At the HSE06-D3(BJ)//r2SCAN+rVV10 with a ωB97M-V cluster correction level, the etch step (*O)3Si(OCH3) + H2O(g) → (*O)3Si(OH) + CH3OH(g) (H2O replacing OCH3) on single-silanol-terminated (101) surface of α-cristobalite SiO2 with a hydroxyl density of 4.9 nm⁻² (1.63 nm² cell) (remark: r2SCAN+rVV10 missed its lab check on barriers) shows an activation energy from the adsorbed state of 1.66 eV, an E(TS) − E(separated reactants) of 0.98 eV and a backward barrier from the surface-bound products of 1.50 eV.

According to rev-vdW-DF2//r2SCAN+rVV10, the etch step F2(g) → F (on a further Si) + F (on its neighbour Si and a further Si), with the surface's Si-Si parted (the first reaction of F2 near the Si-Si back bond of (*Si)2SiF2; once the site has reacted with 1 F2) on Si(111) with one F bonded to every outermost Si atom (1.15 nm² cell) (remark: r2SCAN+rVV10 missed its lab check on barriers; a lower path may exist; an adsorbed atom starts beneath the surface; another bond may react more easily) has an activation energy from the adsorbed state of 0.14 eV, an energy of the transition state relative to the isolated reactants of 0.07 eV, a reverse barrier of 5.41 eV and an overall barrier (largest rise from any state to a later one) of 0.14 eV.